[r²SCAN+rVV10 with HSE06 band edges] AgCu₂TaSe₄ (P4̄2m), samarium on the silver site: E_ZPL (hole capture, initial charge 0) = 1.54 eV, relaxation energy for hole capture in charge state 0 = 0.60 eV, luminescence band maximum for radiative capture of a hole by the defect with charge 0 = 0.94 eV, photoluminescence linewidth at 300 K for recombination of a valence-band hole with the defect in charge state 0 = 0.42 eV
[r²SCAN] InRhO3 (R-3c), random alloy: mean nearest-neighbour In–O distance = 2.17 Å, mean nearest-neighbour Rh–O distance = 2.08 Å
[r²SCAN with HSE06 band edges] YScO₃ (yttrium scandate) (Pnma), magnesium on the scandium site: acceptor level (0/−1) above Ev = 0.77 eV, acceptor level (0/−1) below Ec = 5.56 eV
[r²SCAN with HSE06 band edges] 4H-aluminum nitride, magnesium on the aluminum site, Wyckoff site 2a, x = 0, y = 0, z = 0 (remark: further charges may be stable): acceptor level (0/−1) above Ev = 1.17 eV, acceptor level (0/−1) below Ec = 4.14 eV [observed: AlN (wurtzite, P63mc): defect level above the valence band 0.51 eV (for Mg, acceptor), defect level above the valence band 510 meV (for Mg, acceptor activation energy)]
[HSE06] c-indium oxide, fluorine interstitial adjacent to germanium on the indium site (remark: Ge_In–F_i can rearrange into a lower defect; F_i can rearrange into a lower defect): binding energy of the complex (Ge(In)⁺¹ + Fᵢ⁰ → (Ge(In)–Fᵢ)⁺¹, energy released on pairing) = 0.33 eV, binding energy of the complex (Ge(In)⁺¹ + Fᵢ⁻¹ → (Ge(In)–Fᵢ)⁰, energy released on pairing) = 0.63 eV
[r²SCAN+rVV10] TiMo₂Se₄S₂ (P3m1), (0001) facet, Se termination above Mo, Se, Se, Mo, Se and S and, on the other side, S termination above Ti, S and Se: average surface energy = 0.13 J/m^2, cleavage energy = 16.5 meV/Å^2, directionally averaged mean tensile surface stress f = 0.0 N/m
[r²SCAN] rock-salt tantalum carbide, interstitial helium diffusion: migration energy (Em) for three-dimensional transport = 0.68 eV
[HSE06] LiNbCl₆ (lithium hexachloroniobate) (R3̄), vacancy on the lithium sublattice (remark: The perfect crystal gains by a distortion that a defect or a carrier set off in another calculation, so it is probably unstable at 0 K, and these numbers are for the undistorted form): transition level (+1/−1) above Ev = 1.01 eV, transition level (+1/−1) below Ec = 2.12 eV
[HSE06] Y6SeO12 (R-3), Ca on Y's site: transition level (+1/−1) above Ev = 0.97 eV, transition level (+1/−1) below Ec = 2.94 eV
[r²SCAN] half-Heusler ZrPtSn, (100) facet, Pt termination above ZrSn and, on the other side, ZrSn termination above Pt: average surface energy = 2.02 J/m^2, directionally averaged mean tensile surface stress f = 1.5 N/m
[HSE06] In0.5Dy0.5TaO4 (P2/c), random alloy (remark: 4f levels left out): computed bandgap energy = 5.49 eV
[HSE06] K₂TeOF₄ (Cmcm), (021) facet, K termination above KOF₂, from the bulk band edges: ionization potential (IP) = 7.08 eV
[r²SCAN] rutile VO2 (P42/mnm), (110) surface, ending in O over V2O2: workfunction = 5.76 eV [observed: VO2 (P21/c): work function 4.81 eV]
[r²SCAN with HSE06 band edges] ScGa7N8 (Cm), interstitial H: transition level (+1/−1) above Ev = 2.96 eV, transition level (+1/−1) below Ec = 0.42 eV
[r²SCAN] CdZnS2 (P-4m2), (001) surface, ending in half a plane of Cd over S, from the bulk band edges: ionization potential (IP) = 5.54 eV
[HSE06] PbIn₂S₄ (Pnma), (101) facet, S termination above InS, S and PbS, from the bulk band edges: E_vac − E_CBM = 4.70 eV